First-principles data

r²SCAN predicts that H_N in wurtzite AlN [P63mc] (charge -2, H relaxed off the site, like an interstitial beside a vacancy) (remark: its structure depends on the supercell's size) has a H–N distance for the 3rd nearest N atom among the neighbors of H and of its initial site of 2.43 Å, a longitudinal spring constant between hydrogen and its 3rd nearest nitrogen atom among the neighbors of its relaxed and initial positions of 2.5 eV/Å², a d(H–Al) for the 5th closest Al atom among the neighbours of H and of its initial site of 2.49 Å, a H–Al stretching force constant for the 5th nearest Al among the neighbors of H and of its initial site of -1.0 eV/Å², a d(H–Al) for the 6th closest Al atom among the neighbours of H and of its initial site of 3.05 Å and a H–Al stretching force constant for the 6th nearest Al among the neighbors of H and of its initial site of 0.3 eV/Å². PBEsol gives H_i in wurtzite InN (charge +1) (remark: from a small supercell, whose images affect the defect strongly) a shortest H–N interatomic distance of 1.05 Å, a radial distance R of the 3 nearest In atoms from H of 2.28 Å and a 2nd to 3rd shortest H–N interatomic distance of 2.61 Å.